First-principles data

Q: What does HSE06 on r2SCAN geometries give for a Zn atom (bonded to 5 O; to 4 O without the defect; 3.82 Å from the defect) at interstitial H (charge -1; as H on metal; nearest metals Zn at 1.8 Å, In at 1.8 Å, In at 2.6 Å, In at 3.2 Å and Ga at 3.3 Å) in InGaZnO₄ with an amorphous structure (remark: such values missed their lab check; a learned potential made the glass; usually not the lowest form at this charge; includes a lasting rearrangement of the glass)?
A: The electric quadrupole interaction constant C_Q(⁶⁷Zn) is -23.8 MHz.

Task: estimate the ωB97X-D3(BJ) result for the post-reaction complex of the abstraction MoCl₄ + CH₃ → MoCl₃ + CH₃Cl in the gas phase (S = 3/2).
Answer: length of the Mo–Cl bond that is cleaved in the reaction 2.61 Å, Mayer bond order for the molybdenum–chlorine bond that undergoes cleavage in the reaction 0.39, r(C–Cl) for the bond made in the reaction 1.79 Å and Mayer bond index of the C-Cl bond that the reaction creates 0.90

Q: What does r2SCAN give for a-InGaZnO (In:Ga:Zn = 1:3:2) with one O atom replaced by N (Fermi energy at the conduction band edge, ½N₂ and ½O₂ reference states, O site formerly bound to Ga (1.84 Å), Zn (1.88 Å), In (2.22 Å)) (remark: a learned potential made the glass; not checked against measurements, and a related check on crystals missed; one site in one model)?
A: The ΔEf (charge +1) is 6.00 eV and the ΔEf (charge -1) is 3.37 eV.

Task: estimate the r2SCAN+rVV10 result for rutile TiO2 with 2 Y for Ti and 1 W for Ti in 8 formula units (lowest arrangement found, stress-free, space group Imm2) (remark: not checked against measurements).
Answer: effective number of neighbours coordinating tungsten 4, largest tungsten shift from the ideal position 0.38 Å, mean distance between yttrium and its coordinating neighbours 2.224 Å, min. Y bond length 2.189 Å, effective number of neighbours coordinating yttrium 6 and largest yttrium shift from the ideal position 0.21 Å

Q: What does transition-state theory on HSE06-D3(BJ)//r2SCAN+rVV10 give for the reaction GeH4(g) → GeH3* + H* (dissociative adsorption) at the two atoms of one dimer (bare Si and bare Si) on bare Si(001)-(2×1) surface, biaxial strain −3.0% (2.22 nm² simulation cell) (remark: r2SCAN+rVV10 missed its lab check on barriers)?
A: The log₁₀ of the first-order rate constant for reaction from the adsorbed state, in s⁻¹, at 800 °C is 10.3 and the log₁₀ of the first-order rate constant for reaction from the adsorbed state, in s⁻¹, at 1000 °C is 10.6.

Task: estimate the r2SCAN ΔSCF on r2SCAN+rVV10 geometries result for a surface Mo atom (bonded to H and 10 Mo, and to C of the adsorbate; level with the adsorbate-free surface's top heavy atom; one of 2 alike) beside intact adsorbed RuCp2 on clean Mo(110) surface (adsorption density 0.89 nm⁻²) (remark: its lab check passed, but had no case like this; partly dissociated, with a bond stretched by over 18%).
Answer: Mo 3d5/2 binding energy (referenced to the Fermi level, calibrated to one measured line) 227.68 eV, ΔBE(Mo 3d5/2) vs. the substrate peak -0.22 eV, Mo 3d5/2 core-level shift excluding final-state screening, relative to the same line of the substrate -0.13 eV and core-hole screening contribution to the Mo 3d5/2 BE shift relative to the substrate signal -0.09 eV

Task: estimate the r2SCAN on HSE06 geometries result for Cᵢ in diamond (carbon) (charge +1, spin 1/2, about D2 symmetry, nucleus: C with 3 C at 1.28 to 1.41 Å, part of the defect and with the most spin, mean of 2 alike).
Answer: Voronoi spin population of the atom 0.374 electrons

Q: What does PBEsol give for Snᵢ in alpha-gallium(III) nitride (at the energy minimum of the migration path) (remark: a rival form or path lies close; not checked against measurements)?
A: The defect relaxation volume in charge state +2 at EF = E_VBM is 27.4 Å3 and the Ω_rel for q = +2 with EF at the conduction-band minimum is 38.6 Å3.

Q: What does HSE06 on r2SCAN geometries give for GaN:S (P6₃mc) with [S] = 9.2×10²⁰ cm⁻³ (2.08% of N sites) (periodically repeated neutral dopants, lattice constants fixed at the undoped r2SCAN values, no SOC) (remark: not checked against measurements)?
A: The height of the Fermi level above the conduction band bottom is 1.169 eV.

Q: What does transition-state theory on r2SCAN+rVV10 give for tetrakis(tert-butoxo)hafnium adsorbed on a full inhibitor layer of 3-hexyne (bound by hexyne → C6H9* + ½ H2; 3.4 per nm²), less one molecule per cell, on clean W(110) surface (1.48 nm² periodic slab model) (remark: not checked against measurements; with estimated vibrations)?
A: The kB T² d ln k_des/dT for molecular desorption at 250 °C is 0.96 eV, the log10 of the pre-exponential for desorption of the adsorbed molecule without reaction, in s⁻¹, at 250 °C is 20.8, the log10 of the first-order rate constant for molecular desorption in s⁻¹ at 150 °C is 9.4, the log10 of the first-order rate constant for molecular desorption in s⁻¹ at 250 °C is 11.6 and the log10 of the first-order rate constant for molecular desorption in s⁻¹ at 350 °C is 13.1.

Task: estimate the RPBE//rev-vdW-DF2 result for the Ti(NH₂)(HI) adsorbate on the N/Ti-terminated TiN(100) facet (remark: the same calculation in rev-vdW-DF2 missed its lab check; some starts fell apart, so it may be short-lived).
Answer: formation energy relative to Ti(s), HI(g), NH₃(g) and H₂(g) 0.44 eV

Q: What does PBE0-D3(BJ)//ωB97X-D3(BJ) give for the dissociation of Si₂HCl₅ into SiHCl₂SiCl₂ and Cl in the gas phase (parent molecule: pentachlorodisilane) (remark: not checked against measurements)?
A: The bond dissociation energy D_0 is 4.48 eV.

Task: estimate the ωB97M-V//ωB97X-D3(BJ) result for gaseous Cr(CO)6 (name: hexacarbonylchromium) (remark: far from the other functionals).
Answer: VIE 8.28 eV

Task: estimate the HSE06 result for Cuᵢ in alpha-quartz silicon dioxide (charge +2, spin 1/2, about C1 symmetry, nucleus: O with 2 Si at 1.63 to 1.66 Å, 2.44 Å from the atom with the most spin).
Answer: principal component of A(¹⁷O) with the smallest absolute value -6.49 MHz, principal component of A(¹⁷O) with the second-largest magnitude -6.58 MHz, ¹⁷O HFC principal value Aii (greatest in magnitude) -14.3 MHz and core contribution to the ¹⁷O Fermi contact term 1.57 MHz

Task: estimate the scalar-relativistic r2SCAN result for an isolated pair of neutral Ru and Te atoms (lowest electronic state found, spin-unrestricted).
Answer: difference between the numbers of majority- and minority-spin electrons at 0.35 Å 2, difference between the numbers of majority- and minority-spin electrons at 0.4 Å 4, difference between the numbers of majority- and minority-spin electrons at 0.45 Å 2, difference between the numbers of majority- and minority-spin electrons at 0.5 Å 4, difference between the numbers of majority- and minority-spin electrons at 0.6 Å 2 and difference between the numbers of majority- and minority-spin electrons at 0.7 Å 2

Task: estimate the ωB97M-V//ωB97X-D3(BJ) result for gaseous SnClI (name: chloroiodotin).
Answer: spin multiplicity of the ground state 1